Simulation summary

Calculations on Ta8Ru3Zn in P4/mmm (at 8 GPa) with DFT-PBEsol yield a calculated band gap of 0.00 eV.
With HISS+SOC, we obtain for NiZrSi3 in Cmmm (at 6 GPa) a calculated band gap of 0.00 eV.
Calculations on Cu2LuLaO5 in Cm with DFT-HSE06 yield a calculated band gap of 0.00 eV.
In experiments on CaSnS3 (orthorhombic, Pnma), the band gap is 1.72 eV (film). Calculations on CaSnS3 in Cmcm with DFT-HSE06 yield a calculated band gap of 1.39 eV.
With r²SCAN+D3(BJ), we obtain for ScSiSe3 in P-31m a calculated band gap of 1.39 eV.
Calculations on Al2GeSe in I-42d (-2.4% biaxial strain in the (001) plane, other dimensions held) with DFT-HSE06 yield a calculated band gap of 1.67 eV.
Calculations on ZnNi3O7 in R-3 (+2% biaxial strain in the (0001) plane) with DFT-HSE06 yield a calculated band gap of 2.49 eV.
Calculations on WMoHfN3 in Imm2 (at 7.5 GPa) with DFT-r2SCAN yield a calculated band gap of 0.00 eV.
Calculations on Sn4VTe10 in P-3m1 (-3% uniaxial strain along [11-20]) with HSE06+D3(BJ) yield a calculated band gap of 0.00 eV.
With DFT-HSE06, we obtain for ordered Cd0.8Zn0.2Se0.6S0.2Te0.2 in C2 (C2 order with 40% unlike pairs) a calculated band gap of 1.37 eV.
Calculations on Ni3Ru in Pm-3m (on the lattice of RuPd3) with DFT-PBEsol yield a calculated band gap of 0.00 eV.
With DFT-PBEsol, we obtain for In4Co3FeTi8 in P1 a calculated band gap of 0.00 eV.